| Crystal | Symmetry | System | Method | Remark | Result | measured |
|---|---|---|---|---|---|---|
| 15R-zinc sulfide | - | - | r²SCAN | - | length of lattice vector a 3.809 angstrom; unit cell dimension c 46.74 angstrom; mass density 4.133 g cm⁻³; mean nearest-neighbour distance 2.333 angstrom; minimum Zn–neighbor distance d_min 2.333 angstrom | a = 3.82, c = 46.8 Å (15R, hexagonal axes); ZnS (hexagonal, P63mc): density 4.09 g/cm³ |
| 1T-vanadium(II) chloride | P-3m1, no. 164 | - | PBE+D3(BJ) | not the ground state | Hill shear modulus 15.47 GPa; E_Hill 39.15 GPa; elastic stiffness constant C11 82.70 GPa; elastic stiffness constant C12 22.70 GPa; elastic stiffness constant C13 12.53 GPa; elastic stiffness constant C33 27.84 GPa | - |
| ScInAl2N4 | I-4, no. 82 | -1% (001) biaxial strain | GGA-PBEsol | - | length of lattice vector a 4.640 angstrom; unit cell dimension c 9.199 angstrom; mass density 4.523 g cm⁻³; mean nearest-neighbour distance 1.954 angstrom; shortest bond length from In to its first coordination sphere 2.154 angstrom; largest In–ligand distance in the first coordination shell 2.154 angstrom | - |
| In2TeS | R-3m, no. 166 | - | GGA-PBE | - | average DOS within approximately ±0.2 eV of the Fermi level 0.531 states/eV per atom; avg. Fermi velocity vF 6.663 10⁵ m/s | - |
| RhCo | R-3m, no. 166 | +3% (0001) biaxial strain | GGA-PBE | - | volume 13 Å^3/atom | - |
| ZrMoTe4 | P2/m, no. 10 | - | MACE-MPA-0 (machine-learned potential) | doubtful: it includes the strain energy of another functional's geometry | enthalpy of formation -0.5 eV per atom | - |
| Y3Ga8 | Immm | - | r²SCAN | - | volume 20 Å^3/atom | - |
| Pb3CdS4 | Pmmm, no. 47 | - | r²SCAN | - | length of lattice vector a 4.110 angstrom; lattice constant b 5.889 angstrom; unit cell dimension c 8.289 angstrom; mass density 7.136 g cm⁻³; mean nearest-neighbour distance 2.861 angstrom; shortest bond length from Cd to its first coordination sphere 2.785 angstrom | - |
| zircon-type lanthanum vanadate | - | +2% (100) biaxial strain | r²SCAN | - | electron effective mass m* 1.26 m_0 | - |
| ScGaN2 | P3m1, no. 156 | - | rSCAN | doubtful | direction-averaged hole mass mh (harmonic mean) 0.778 m_0 | - |
| Nb5As6 | P6_3/mcm, no. 193 | - | GGA-PBEsol | - | average DOS within approximately ±0.4 eV of the Fermi level 0.576 states/eV per atom | - |
| PbSi4C5 | R3m, no. 160 | (0001) biaxial strain, ε∥ = +2.4%, ε⊥ = 0 | GFN1-xTB (tight binding) | - | electron effective mass m* 0.44 m_0 | - |
| AuAl2Bi2 | C2/c, no. 15 | uniaxial strain ∥ [001]: +0.5% | GGA-PBEsol | - | length of lattice vector a 11.69 angstrom; lattice constant b 6.234 angstrom; unit cell dimension c 6.461 angstrom; mass density 9.471 g cm⁻³; mean nearest-neighbour distance 2.694 angstrom; shortest bond length from Al to its first coordination sphere 2.558 angstrom | - |
| TiPb2S6 | P-3m1, no. 164 | - | PBE0 | doubtful: the step to a band edge, which was taken from another method's bands, may not hold here | calculated min. direct gap 1.807 eV | - |
| BaTiO2S | P4/mmm, no. 123 | - | GGA-PBEsol | - | elastic stiffness constant C13 40.48 GPa; elastic stiffness constant C33 211.8 GPa; elastic stiffness constant C44 55.22 GPa; νH 0.253; polycrystalline P-wave velocity 6.553 km/s; polycrystalline shear wave velocity 3.767 km/s | - |
| TaRuNiAl | P4mm | - | GGA-PBEsol | - | product of resistivity and electron mean free path, averaged over directions 8.694 10⁻¹⁶ Ω m²; resistivity–mean free path product in the basal plane 8.013 10⁻¹⁶ Ω m²; ρλ along the c-axis 10.47 10⁻¹⁶ Ω m²; νH 0.366; polycrystalline P-wave velocity 5.119 km/s; polycrystalline shear wave velocity 2.350 km/s | - |
| Hf4NbN5 | I4/mmm, no. 139 | - | LDA | - | enthalpy of formation -2.0 eV per atom | - |
| RuNiGe2 | P21 | at 12 GPa | GGA-PBE | - | electronic density of states at the Fermi level N(EF) 0.148 states/eV per atom | - |
| MgBi2SnO6 | Cm, no. 8 | at the lattice parameters of MnBi2SnO6 | GGA-PBE | - | calculated min. direct gap 2.774 eV | - |
| Co6Cu | P-3m1, no. 164 | - | GGA-PBEsol | - | average DOS within approximately ±0.4 eV of the Fermi level 0.921 states/eV per atom; spin polarisation in the vicinity of the Fermi level -48.76 %; max. atomic spin moment ms 1.586 μ_B | - |
| In3Al5As8 | P3m1 | - | r²SCAN | - | electron effective mass m* 0.10 m_0 | - |
| CuPt2FeO4 | C2/m, no. 12 | +1.5% (010) biaxial strain | GGA-PBE | - | average DOS within approximately ±0.2 eV of the Fermi level 0.602 states/eV per atom; spin polarisation in the vicinity of the Fermi level -17.12 %; max. atomic spin moment ms 1.441 μ_B; strain-induced change in total energy 5.879 meV atom⁻¹; ⟨σ∥⟩ (tension positive) 5.782 GPa | - |
| Sr2IrO2S2 | Imm2, no. 44 | - | GGA-PBE | - | mass density 5.859 g cm⁻³; mean nearest-neighbour distance 2.295 angstrom; length of lattice vector a 3.989 angstrom; lattice constant b 4.603 angstrom; unit cell dimension c 14.31 angstrom; ⟨d⟩ from the Ir site to its 3 NNs 2.016 angstrom | - |
| HfZrSiPd | Pm, no. 6 | - | GGA-PBEsol | - | volume 18 Å^3/atom | - |